Computed values

Ru(0001), with a quarter layer of O in hcp hollows (2×2), surface Ru atom (bonded to H and 9 Ru; 1.2 Å below the adsorbate-free surface's top heavy atom) beside reacted ZnEt2 (split into C2H5Zn (on Ru) and C2H5 (on Ru)), coverage 0.57 per nm²
functional: r2SCAN on r2SCAN+rVV10 geometries
remark: other products may be lower
Ru Bader charge (ground state): 0.04 e
net Bader charge of the core-ionized ruthenium atom, core-hole charge included: -0.24 e